First-principles data

| Formula | System | Method | Remark | Result |
|---|---|---|---|---|
| W2C(010) grown on SrCaGe(001) | - | r2SCAN+rVV10 | - | shortest distance across the interface 2.55 Å; interfacial dipole energy 2.27 eV |
| P-3m1 Ni2In3(01-11) on F-43m TmNiSb(110) | - | r2SCAN+rVV10 | - | shortest distance across the interface 2.61 Å; interfacial dipole energy 0.63 eV |
| 1L-h-BN in contact with CuZn(110) | - | r2SCAN+rVV10 | - | unrelaxed interfacial cleavage energy 0.337 J m⁻²; interfacial separation d_int 3.472 Å; contact work function 4.874 eV; vacuum-level shift ΔE_vac upon sheet adsorption -0.631 eV |
| interface of PbTi0.75Hf0.25O3 with Pb0.5Ba0.5SnO3, pseudomorphic on KTaO3(001) | - | a dielectric-dependent hybrid + spin-orbit coupling | - | VBM of PbTi0.75Hf0.25O3 relative to Pb0.5Ba0.5SnO3 0.719 eV; calculated energy gap of PbTi0.75Hf0.25O3 2.499 eV; calculated energy gap of Pb0.5Ba0.5SnO3 3.159 eV |
| ZnGeAs2(110)/CuGaSe2(110) heterojunction | - | HSE06 | not checked against measurements | VBM of ZnGeAs2 relative to CuGaSe2 0.39 eV; CBM of ZnGeAs2 relative to CuGaSe2 0.06 eV |
| InGaAs2(112) [zincblende (110)]/ZrCl2(0001) heterojunction | - | r2SCAN+rVV10 with HSE06 band edges | - | VBM of InGaAs2 relative to ZrCl2 -0.56 eV; CBM of InGaAs2 relative to ZrCl2 -1.37 eV |
| Fe substituting for Al or Ga at the Al0.25Ga0.75N/GaN(0001) interface | 2.85×10¹⁴ per cm² | HSE06 | - | interfacial segregation energy relative to bulk GaN -0.02 eV; interfacial segregation energy relative to bulk Al0.25Ga0.75N 0.00 eV; partitioning energy (bulk Al0.25Ga0.75N minus bulk GaN) -0.02 eV; band offset shift (Al0.25Ga0.75N − GaN) 0.00 eV |
| hexagonal NbN(10-10) grown on rhombohedral CuAlO2(01-12) | - | r2SCAN+rVV10 | - | shortest distance across the interface 2.00 Å; interfacial dipole energy 0.70 eV |
| BaSO4(001) (baryte structure)–Sb(0001) interface | - | r2SCAN+rVV10 | this method failed a lab check: a work of adhesion's change between two substrates | ideal work of separation (W_sep) 0.23 J m⁻²; W_adh (upper limit 2 × metal surface energy) 0.23 J m⁻²; contact angle θ 104 degrees |
| a-Hf0.8Zr0.2O1.71N0.19/GaN | - | r2SCAN with hybrid band edges | a learned potential made the glass | VBM of GaN relative to Hf0.8Zr0.2O1.71N0.19 0.634 eV |
| AlGaN2(010) grown on hexagonal Co(10-11) | - | r2SCAN+rVV10 | this method missed its lab check | out-of-plane static permittivity of the film's bulk crystal 8.62; ion-clamped dielectric constant of the film's bulk crystal perpendicular to the film plane 4.74 |
| amorphous La0.7Si0.3O1.41N0.16 on GaN | - | dielectric-dependent PBE0 | a learned potential made the glass | calculated energy gap of the insulator 5.332 eV |
| LuPd(100) grown on CaTa4O11(11-22) | - | r2SCAN+rVV10 | - | shortest distance across the interface 2.06 Å; interfacial dipole energy -0.35 eV |
| InS(100)/TmOI(001) heterojunction | - | r2SCAN+rVV10 with HSE06 band edges | 4f levels left out | VBM of InS relative to TmOI -0.59 eV; CBM of InS relative to TmOI -2.72 eV |
| amorphous Hf0.7B0.3O1.59N0.18 on 4H-SiC | - | dielectric-dependent PBE0 | a learned potential made the glass | calculated energy gap of the insulator 5.708 eV |
| crystalline Sc on amorphous Al2O3 with 7 O/nm² between them | - | r2SCAN with HSE06 band edges | a learned potential made the glass; doubtful | hole injection barrier 5.201 eV |
| HfSiO4(101) (zircon structure)–Rh(111) interface | - | r2SCAN+rVV10 with HSE06 band edges | - | electron injection barrier 4.22 eV |
| a-La0.7Ta0.3O1.8/Ge | - | r2SCAN | a learned potential made the glass; this method failed its lab check | insulator mass density ρ 6.672 g cm⁻³; optical permittivity of the dielectric 4.055 |
| NiZn/β-Ga2O3(100) metal-semiconductor junction | - | r2SCAN with HSE06 band edges | this method failed its lab check | electron injection barrier 0.26 eV; hole injection barrier 3.93 eV |
| IrGe/AlGaAs2(001) metal-semiconductor junction | - | r2SCAN | - | areal energy density of the interface 1.06 J m⁻² |
| Fm-3m CaF2(111) on I-42d MgSiAs2(110) | - | r2SCAN+rVV10 with HSE06 band edges | - | VBM of CaF2 relative to MgSiAs2 -5.69 eV; CBM of CaF2 relative to MgSiAs2 2.04 eV |
| ZrAl3 on CdSe(000-1) | - | r2SCAN with HSE06 band edges | this method failed its lab check | electron injection barrier 0.15 eV; hole injection barrier 1.26 eV |
| YSi(001) grown on CdCN2(01-12) | - | r2SCAN+rVV10 | this method failed a lab check: work of separation | separation work 1.49 J m⁻² |
| P63/mmc Tb(0001) on R3m InSe(0001) | - | r2SCAN+rVV10 | this method failed a lab check: work of separation | separation work 1.78 J m⁻² |
| B-terminated MoB2(0001) (rhombohedral MoB2 structure)–Cu(001) interface | - | r2SCAN+rVV10 | - | ideal work of separation (W_sep) 3.40 J m⁻²; W_adh (upper limit 2 × metal surface energy) 3.40 J m⁻²; contact angle θ 47 degrees; equilibrium interface separation deq 1.91 Å |
| TiGe2/α-Ga2O3(0001) metal-semiconductor junction | - | r2SCAN | - | areal energy density of the interface -2.12 J m⁻² |
| MoSi2(101) (molybdenum disilicide structure)–Rh(111) interface | - | r2SCAN+rVV10 | this method failed its lab check | ideal work of separation (W_sep) 4.64 J m⁻²; W_adh (upper limit 2 × metal surface energy) 4.64 J m⁻²; contact angle θ 42 degrees |
| a-La0.6Ba0.4O1.3/4H-SiC | - | dielectric-dependent PBE0 | a learned potential made the glass | calculated energy gap of the insulator 4.511 eV |
| InGaAs2(001) [zincblende (100)]/ZnSnAs2(100) heterojunction, lattice match 3 | - | r2SCAN+rVV10 | not checked against measurements | VBM of InGaAs2 relative to ZnSnAs2 -0.06 eV; CBM of InGaAs2 relative to ZnSnAs2 -0.10 eV |
| film of AuSn4(010) on SrS(100) | - | r2SCAN+rVV10 with HSE06 band edges | this method failed a lab check: a barrier's change between two metals on one substrate | electron injection barrier 1.57 eV; hole injection barrier 1.84 eV |
| ScNi2(111) grown on Au(111) | - | r2SCAN+rVV10 | - | separation work 3.55 J m⁻²; shortest distance across the interface 2.67 Å; junction contact potential -1.51 eV |
| BiOCl(001) (matlockite structure)–Sb(0001) interface | - | r2SCAN+rVV10 | this method failed a lab check: a work of adhesion's change between two substrates | ideal work of separation (W_sep) 0.27 J m⁻²; W_adh (upper limit 2 × metal surface energy) 0.27 J m⁻²; contact angle θ 96 degrees |